{"formula": "aqueous [TaOCl(OH)3(H2O)]⁻", "case": "distorted octahedral, singlet", "xc": "ωB97M-V/SMD//B3LYP-D4 with no outer waters", "Wiberg bond order from Ta to Cl": 0.31, "Wiberg bond order from Ta to oxo": 1.68, "lowest Wiberg bond order from Ta to hydroxide": 0.76, "highest Wiberg bond order from Ta to hydroxide": 0.83, "Wiberg bond order from Ta to water": 0.29}